DFT results

* cubic AsB (F-43m, cubic), substitutional S impurity at the As site (S_As): DD-RSH-CAM d_min(S–B), q = 0 1.95 Å, magnitude of the S displacement from its lattice site for defect charge 0 0.13 Å